The recoil ejection of CuH from the surface of H/Cu(111) at a coverage of 13.7 atoms/nm² (kick along the outward normal to the group CuH as a whole with ligands that it shared with its neighbours, which has 9 Cu-Cu, 2 Cu-H and 2 H-Cu bonds to the surface and whose Cu lies 0.79 Å below the highest atom, 0.66 nm² cell at 0 K) was studied in DFT-r2SCAN, where its mean length of its Cu-Cu bonds to the surface before the kick equals 2.58 Å, its mean length of its Cu-H bonds to the surface before the kick equals 1.74 Å, its mean length of its H-Cu bonds to the surface before the kick equals 1.69 Å, its r(Cu–H) within the group, before the kick equals 1.74 Å, its sum of Bader charges over the group's atoms prior to recoil equals 0.00 e and its q(Cu) of the kicked atom (Bader partitioning, before recoil) equals 0.25 e.